First-principles data

r2SCAN+SOC predicts that a Si-for-Al substitution in cubic titanium trialuminide (site fraction 1/48) has an average DOS within approximately ±0.4 eV of the Fermi level of 0.508 states/eV per atom.
r2SCAN meta-GGA predicts that an Ir-for-Os substitution in Os3UB2 [P6/mmm, hexagonal] (16.7% Ir doping) has an average DOS within approximately ±0.4 eV of the Fermi level of 0.552 states/eV per atom, a spin polarization ratio near the Fermi energy of 37.66 %, a total spin moment m_s of the cell of 2.702 μB and a largest single-site spin moment (m_max) of 1.836 μB.
TM gives a neutral Te-on-Re antisite in Re3HfS4Te4 [R3m, rhombohedral] (24 atoms/cell) an average DOS within approximately ±0.4 eV of the Fermi level of 0.458 states/eV per atom.
vdW-DF3-opt1 gives a neutral Bi vacancy in CaAuBi [R-3m] (24-atom cell) an average DOS within approximately ±0.4 eV of the Fermi level of 0.223 states/eV per atom.
r2SCAN+D3(BJ) predicts that a neutral Ti-on-Pt antisite (site 1 of 2) in Pt2SnTiSe8 [P3m1, trigonal] (36 atoms/cell) has an average DOS within approximately ±0.4 eV of the Fermi level of 0.237 states/eV per atom.
OFR2 predicts that NiCo7B8 [Pm, monoclinic] (remark: doubtful: the average over energy may be far from the value at the Fermi level itself, and can even change the other way) has an average DOS within approximately ±0.4 eV of the Fermi level of 0.325 states/eV per atom.
DFT-LDA gives a Ni-for-Fe substitution in C15 Fe2Yb [Fd-3m, cubic] (site fraction 1/16) an average DOS within approximately ±0.4 eV of the Fermi level of 3.321 states/eV per atom, a spin polarization ratio near the Fermi energy of -29.06 %, a total spin moment m_s of the cell of 21.73 μB and a largest single-site spin moment (m_max) of 1.402 μB.
MS-PBEl predicts that AuRh2La2 [P4/mbm, tetragonal] has an average DOS within approximately ±0.4 eV of the Fermi level of 0.601 states/eV per atom.
r2SCAN meta-GGA gives Cu5PtPd [Cm, monoclinic] an average DOS within approximately ±0.4 eV of the Fermi level of 0.346 states/eV per atom.
DFT (PBEsol) gives Ti5Ge [C2/m, monoclinic] an average DOS within approximately ±0.4 eV of the Fermi level of 1.276 states/eV per atom.
mBEEF gives a Pt-for-Al substitution (next to 6 Al and 8 Ru) in Al3Ru2 [I4/mmm, tetragonal] (3.7% Pt doping) an average DOS within approximately ±0.4 eV of the Fermi level of 0.268 states/eV per atom.
v2-sregTM gives Zr2HfSc [Pnma, orthorhombic] an average DOS within approximately ±0.4 eV of the Fermi level of 1.011 states/eV per atom.
DFT (PBEsol) predicts that In substituting for Si in Y4SiAsS2 [P2/m] (1 in 4) has an average DOS within approximately ±0.4 eV of the Fermi level of 0.290 states/eV per atom.
r2SCAN+SOC predicts that Cu substituting for W in WP2 [Cmc21] (1 in 12) has an average DOS within approximately ±0.4 eV of the Fermi level of 0.198 states/eV per atom.
WC predicts that SnZr2 [Pnma, orthorhombic] has an average DOS within approximately ±0.4 eV of the Fermi level of 0.895 states/eV per atom.
r2SCAN+D3(BJ)-ATM gives Zr4Ru7Ge6 [Im-3m] an average DOS within approximately ±0.4 eV of the Fermi level of 0.503 states/eV per atom.
vdW-DF2 gives a neutral Zn vacancy defect (8-fold site) in SnZn2Pd4Ge [P4/mmm, tetragonal] (32 atoms/cell) an average DOS within approximately ±0.4 eV of the Fermi level of 0.432 states/eV per atom.
HSEsol predicts that a Fe-for-Ir substitution in Ir3Ru [Pm-3m, cubic] (site fraction 1/24) has an average DOS within approximately ±0.4 eV of the Fermi level of 0.649 states/eV per atom, a spin polarization ratio near the Fermi energy of -1.88 % and a largest single-site spin moment (m_max) of 3.599 μB.
MS-B86bl predicts that a Cd-for-Al substitution (13-fold site) in Al4CuCo3 [P4/mmm, tetragonal] (site fraction 1/16) has an average DOS within approximately ±0.4 eV of the Fermi level of 0.362 states/eV per atom.
r2SCAN meta-GGA predicts that Pd5Mn [C2/m, monoclinic] (remark: not the ground state) has an average DOS within approximately ±0.4 eV of the Fermi level of 0.976 states/eV per atom, a spin polarization ratio near the Fermi energy of -8.62 %, a G_VRH of 57.32 GPa, a Young's modulus (Voigt–Reuss–Hill average) of 154.5 GPa, a largest single-site spin moment (m_max) of 4.323 μB and a Poisson's ratio ν_H in the Hill approximation of 0.347.
rSCAN predicts that W substituting for Si in Hf2Si [I4/mcm] (1 in 8) has an average DOS within approximately ±0.4 eV of the Fermi level of 0.619 states/eV per atom.
DFT (PBEsol) gives Pt4Nb3TaSi4 [Pm, monoclinic] an average DOS within approximately ±0.4 eV of the Fermi level of 0.564 states/eV per atom and an E_mix (ref. NbPtSi and TaPtSi, both Pnma) of -1.452 meV/atom.
LAK predicts that Ga3B15P17O [P31m, trigonal] has an average DOS within approximately ±0.4 eV of the Fermi level of 0.044 states/eV per atom.
DFT (PBEsol) predicts that a Hg-for-Au substitution (next to 2 Au, 3 In and 4 Sb) in In3Au4Sb [Pmm2, orthorhombic] (6.25% Hg doping) has an average DOS within approximately ±0.4 eV of the Fermi level of 0.333 states/eV per atom.